Simulation summary

1. Si5Sn (P3m1): LAK m$_{h}$* (harmonic average over directions) 0.213 m_0